amorphous In-Ga-Zn-O (In:Ga:Zn = 2:2:1), Ga atom (bonded to 5 O at 1.87 to 1.97 Å), no defects, quench #6 | r2SCAN meta-GGA (remark: such values missed their lab check; a learned potential made the glass) | ⁷¹Ga quadrupole coupling constant (C_Q): 16.2 MHz | electric-field-gradient (EFG) asymmetry η: 0.20
an isolated pair of neutral Lu and Hf atoms, lowest electronic state found, relative to the separate atoms | scalar-relativistic PBE0 (remark: not checked against measurements; lacks spin-orbit coupling, which matters here) | potential energy of interaction with the atoms 1.8 Å apart: 5.829 eV | potential energy of interaction with the atoms 2 Å apart: 1.702 eV | potential energy of interaction with the atoms 2.2 Å apart: -0.202 eV | potential energy of interaction with the atoms 2.4 Å apart: -1.009 eV
AlHI* → AlH* + I* on Mo(110) | rev-vdW-DF2 | dTS(Al-I), breaking bond: 3.50 Å | magnitude of the imaginary vibrational wavenumber at the saddle point, slab kept rigid: 53 1/cm | Bader charge on the adsorbate in the transition state (net): -0.25 e | ZPE correction to the forward barrier: 0.00 eV
amorphous Si3N4 with 4.3 NH2 and 4.3 NH per nm², bis(ethylcyclopentadienyl)ruthenium adsorbed, 1.16 nm² cell | ωB97M-V//r²SCAN+rVV10 (remark: not checked against measurements; crowded by its periodic images; one patch of a glass that a learned potential made; the slab has a lower form) | energy change on adsorption of the intact molecule (negative if bound): -1.04 eV
the gas-phase dissociation Pd(acac)2⁺ → Pd(acac) + acac⁺ (rearranged), acac: acetylacetonato | ωB97M-V//ωB97X-D3(BJ) (remark: not checked against measurements) | energy change on dissociation at 0 K: 3.77 eV
3C-carborundum (#216), Ni substitutional on Si (Ni_Si), total spin moment of 1 μB in the +1 charge state and 2 μB in the 0 charge state | DD-r²SCAN | configuration coordinate displacement ΔQ for the +1/0 transition: 0.76 amu^½ Å | maximum ionic displacement between the +1 and 0 charge states: 0.06 Å
SiClF3 on Si-terminated hexagonal MoSi2(10-11) | optB88-vdW//rev-vdW-DF2 (remark: the same calculation in rev-vdW-DF2 missed its lab check on binding energies) | adsorption Gibbs free energy ΔG_ads(T, p) at T = 200 °C and p = 10 Pa, harmonic approximation: 0.79 eV | adsorption Gibbs free energy ΔG_ads(T, p) at T = 300 °C and p = 10 Pa, harmonic approximation: 1.02 eV | adsorption Gibbs free energy ΔG_ads(T, p) at T = 400 °C and p = 10 Pa, harmonic approximation: 1.24 eV
the gas-phase reaction TiCl2(OiPr)2 → TiCl2(OiPr) + OiPr | a collision-limit estimate on ωB97M-V//PBE0-D3(BJ) (remark: not checked against measurements; unsure, as CCSD(T) disagrees) | log10 of the upper limit to the high-pressure-limit rate constant (s⁻¹) at 200 °C: -21.7 | log10 of the upper limit to the high-pressure-limit rate constant (s⁻¹) at 300 °C: -14.3 | log10 of the upper limit to the high-pressure-limit rate constant (s⁻¹) at 400 °C: -9.1
amorphous SiO2 surface bearing 4.1 OH per square nanometre, etch step (*O)3Si(OH) + HF(g) + HF(g) → (*O)2SiF(OH) + *OH + HF(g) (HF breaking the Si-O back bond, with a second HF as the proton's relay), 1.45 nm² cell, Si site starting with 1.59, 1.61, 1.64 and 1.65 Å bonds to O | ωB97M-V//r²SCAN+rVV10 (remark: r2SCAN+rVV10 missed its lab check on barriers; one patch of a glass that a learned potential made; one site of one small amorphous model; the saddle covers only part of the step; the surface is metastable, as it has a lower form) | activation energy Ea, referenced to the adsorbed state: 1.16 eV | transition-state energy vs. reactants at infinite separation: 0.03 eV | ETS − E_products(ads): 0.49 eV
gaseous MoF4(NH2), name: amidotetrafluoromolybdenum | ωB97M-V//ωB97X-D3(BJ) | Mo 4d character of the orbital vacated on vertical ionization: 68 % | F 2p character of the orbital vacated on vertical ionization: 24 % | portion of the vertically ionised orbital falling outside the shells occupied in the free atoms: 5 % | RMS radius of the vertically ionized orbital: 1.3 Å
amorphous In-Ga-Zn-O (In:Ga:Zn = 1:3:6), O atom (bonded to 1 Ga and 2 Zn; 2.64 Å from the defect) at interstitial H (charge +1; as a hydroxyl; nearest metals Zn at 2.4 Å, Zn at 2.5 Å, Zn at 2.7 Å, Ga at 2.9 Å and In at 2.9 Å) | HSE06 on r²SCAN geometries (remark: such values missed their lab check; a learned potential made the glass; the sign means little, as η is near 1) | ¹⁷O quadrupole coupling constant (C_Q): 3.14 MHz
amorphous InGaZnO4 with 6.9 OH per nm², surface O atom (bonded to 2 H and In; donating an H bond to O; 0.2 Å above the adsorbate-free surface's top heavy atom) beside reacted H2S (split into SH (on Zn) and H (on O)), coverage 0.86 per nm² | r²SCAN ΔSCF on r²SCAN+rVV10 geometries (remark: its lab check passed, but had no case like this; one small patch, and a learned potential made the glass; the surface is metastable, as it has a lower form; other products may be lower) | EB(O 1s) (adsorbate-free surface E_vac = 0, calibrated to one experimental line): 538.36 eV | O 1s chemical shift referenced to the substrate's own O 1s line: 3.81 eV | initial-state contribution to the O 1s core-level shift relative to the substrate peak: 1.94 eV | final-state component of the O 1s CLS (referenced to the substrate line): 1.87 eV
exit-channel complex of the gas-phase NbCl5 + CH3 → NbCl4 + CH3Cl abstraction, calculated as a doublet | ωB97X-D3(BJ) | distance between the Nb and Cl atoms whose bond is broken in the reaction: 2.75 Å | Mayer bond index of the Nb-Cl bond that the reaction cleaves: 0.33 | C–Cl separation for the bond created by the reaction: 1.78 Å | Mayer bond order for the carbon–chlorine bond established in the course of the reaction: 0.92
Ru(0001) with 1.0 O per nm² on its terrace, etch step *RuO2 + *O → RuO3(g) (the Ru is an adatom, and takes O from the terrace), 1.01 nm² cell | r²SCAN+rVV10 (remark: not checked against measurements) | ΔE_rxn (to separated products): 6.19 eV | ΔE to the adsorbed final state, prior to desorption: 1.16 eV | energy to desorb the gaseous product: 5.03 eV | E(adsorbed product, lowest form found) − E(reactant state): 0.69 eV | product desorption energy from the most stable adsorption geometry found: 5.50 eV
gas-phase silylation Ni(CH2CHCH2)Cp + Si2H6 → Ni(SiH3)Cp + SiH3CH2CHCH2 | ωB97M-V//ωB97X-D3(BJ) (remark: not checked against measurements) | ΔH_rxn at 298 K: 59.7 kJ mol⁻¹ | ΔGr at 1 bar and 100 °C: 34.7 kJ mol⁻¹ | ΔGr at 1 bar and 200 °C: 28.8 kJ mol⁻¹ | ΔGr at 1 bar and 300 °C: 23.1 kJ mol⁻¹ | ΔGr at 1 bar and 400 °C: 17.5 kJ mol⁻¹
reaction Ta((CH3)3CN)(NH3)* → Ta((CH3)3CN)* + NH3* on N-terminated ε-TaN(10-11) | optB88-vdW//rev-vdW-DF2 (remark: the same calculation in rev-vdW-DF2 missed its lab check; the barrier may be too low, as DFT didn't follow the whole path) | forward activation barrier from the adsorbed reactant: 0.60 eV
aqueous equilibrium [In(H2O)6]³⁺ + P2O7⁴⁻ ⇌ [In(HP2O7)(OH)(H2O)3]⁻ + 2 H2O, ligand, in any protonation state: pyrophosphate | r²SCAN-D4/SMD//B3LYP-D4 with no outer waters (remark: the same calculation in ωB97M-V/SMD missed its lab check; the method's mean absolute error on like measurements is 8.8 log units) | log10 of the stability constant at 25 °C: 43.6
gas-phase dissociative ionization e⁻ + SiH2(OMe)2 → SiH2(OMe) + OCH3⁺ (rearranged) + 2 e⁻ | ωB97M-V//ωB97X-D3(BJ) (remark: not checked against measurements) | thermochemical reaction threshold ΔE(0 K): 12.20 eV
W(110) (clean surface), C atom (bonded to 2 H and 2 C) of intact adsorbed (2,4-dimethylpentadienyl)(ethylcyclopentadienyl)ruthenium, adsorbate coverage of 0.88 per nm² | r²SCAN+rVV10 (remark: partly dissociated, with a bond stretched by over 18%) | minimum C–H bond length: 1.09 Å | longest C–H bond length: 1.11 Å | minimum bond distance r_min(C–C): 1.49 Å | longest C–C bond: 1.53 Å | vertical position with respect to the top non-H surface atom prior to adsorption: 3.4 Å
gas-phase reaction SnH3(OEt) → SnH3(OH) + C2H4 | transition-state theory on r²SCAN-D4//PBE0-D3(BJ) (remark: not checked against measurements) | base-10 logarithm of the high-pressure limiting rate constant (in s⁻¹) at 200 °C: -12.6 | base-10 logarithm of the high-pressure limiting rate constant (in s⁻¹) at 300 °C: -7.9 | base-10 logarithm of the high-pressure limiting rate constant (in s⁻¹) at 400 °C: -4.6
disordered RuO2 adlayer on Ru(0001) with surface OH coverage of 3.8 per nm² (model of native RuOx on Ru), reaction O-H* + Hf(NMe2)4 → O-Hf(NMe2)3* + HNMe2 (Hf(NMe2)4 = tetrakis(dimethylamido)hafnium) at a full inhibitor layer of (dimethylamino)trimethylsilane (bound by SiMe3(NMe2) + H* → SiC3H9* + C2H7N; 2.5 per nm²), less one molecule per cell,, 10 Pa gas pressure, 1.57 nm² cell | transition-state theory on optB88-vdW//r²SCAN+rVV10 (remark: not checked against measurements; from a constrained structure, not a true saddle; its electronic state is in doubt; one patch of a glass that a learned potential made; the top may be a constrained point on the way into the layer; with estimated vibrations) | log10(r_net / s⁻¹) per site at 150 °C, competing reactions neglected: 0.3 | log10(r_net / s⁻¹) per site at 250 °C, competing reactions neglected: -0.3 | log10(r_net / s⁻¹) per site at 350 °C, competing reactions neglected: -0.8
monoclinic hafnium dioxide, defect pair of a F substitutional on O and the H interstitial (F_O–H_i), charge -1, spin 1/2, on the O site with 3 Hf at a mean 2.08 Å, about C1 symmetry, nucleus: Hf with 7 O at 2.07 to 2.30 Å, 3.25 Å from the atom with the most spin | HSE06 hybrid DFT (remark: this charge is never the stable one) | Voronoi atomic spin population ρ: 0.205 electrons | PAW-sphere s spin population of the atom: 0.001 electrons | local p-channel spin population (PAW-sphere projection): 0.003 electrons | d-projected spin magnetization within the atom's PAW sphere: 0.174 electrons
regular Si-N bond near the interface of nitrided SiO2 on the polar faces of 4H-SiC, 0.3 Å into the amorphous SiO2 from interface 1, the Si face, (0001), of 4H-SiC against nitrided SiO2, total charge 0, reaction: Si-N + H2 → Si-H + H-N | r2SCAN meta-GGA (remark: one path at one site in one model; not checked against measurements) | EFS − EIS: 0.75 eV
bare Cu(111) slab, reaction [C3H7Cl2Si]* + HfCp(NMe2)3 → NMe2* + [C3H7Cl2Si]Hf(C5H5)(NMe2)2* (HfCp(NMe2)3 = (cyclopentadienyl)tris(dimethylamido)hafnium) at a full inhibitor layer of trichloro(propyl)silane (bound by Si(nPr)Cl3 → SiC3H7Cl2* + Cl*; 2.0 per nm²), 10 Pa gas pressure, 1.48 nm² cell | transition-state theory on r²SCAN+rVV10 (remark: not checked against measurements; a product has no bond to the surface, and might desorb; an unconfirmed saddle; other bonds change too; the product can fall back, so it assumes a further step that takes 1 s; with estimated vibrations) | log10(r_net / s⁻¹) per site at 150 °C, competing reactions neglected: -11.6 | log10(r_net / s⁻¹) per site at 250 °C, competing reactions neglected: -10.0 | log10(r_net / s⁻¹) per site at 350 °C, competing reactions neglected: -9.9